Cu2N2Th (space group P-3m1) by DFT-HSE06 → theoretical energy band gap 1.41 eV
Ba2IrMnSi2 (space group P-4m2) by DFT-r2SCAN → mean atomic volume 28.2 Å^3/atom
ZrSe4I (space group Cmc21) by optB86b-vdW → magnetic moment per atom 0.00 μ_B/atom
La3Lu (space group Pm-3m), (110) surface by DFT-PBE → electron work function 3.02 eV
GaN doped with magnesium (10^15 cm⁻³) and indium (10^19 cm⁻³) and annealed at 1050 °C following growth at 1050 °C in 10^0 bar of hydrogen with anion share 1 by VASP (PBEsol with hybrid band edges) (remark: hydrogen from H2 or its compound with the anion, whichever gives it the lower chemical potential) → acceptor ionisation energy 0.529 eV
Si with 5% Ge, doped with 10^18.1 cm⁻³ Ga, grown at 650 °C with 10^−1 bar of hydrogen, annealed at 300 °C by VASP (PBEsol) → log₁₀ of the free-hole density nh in cm⁻³ 18.01
Cl3La3O6W (space group P63/m) by DFT-r2SCAN → E_f -3.22 eV per atom
CsGaSe2-mC16 by DFT-HSE06 → theoretical direct gap Eg^dir 3.63 eV
Ga4SbAs3 (space group P2221) by r²SCAN+rVV10 → density ρ 5.43 g cm⁻³, energy relative to the most stable decomposition products 22 meV per atom, cohesive energy Ec 3.37 eV per atom
orthorhombic BMo, (130) surface by r²SCAN+rVV10 → electron work function 4.81 eV
Mo2Ta7Tl (space group P4/nmm) by r²SCAN+rVV10 → density ρ 15.18 g cm⁻³, cohesive energy Ec 7.27 eV per atom, density of states at the Fermi level 0.82 per eV per atom
SmZnPO (space group P4/nmm) by DFT-r2SCAN → density ρ 6.40 g cm⁻³, energy relative to the most stable decomposition products 28 meV per atom